DFT results

r²SCAN+rVV10 gives rhombohedral F6 Tl1 W1 in R-3 a largest atom-resolved magnetic moment of 0.43 Bohr magnetons, a μ_0M_s of 0.10 T and an energy advantage of parallel spin alignment over the best alternative arrangement of 0.0 meV per magnetic atom.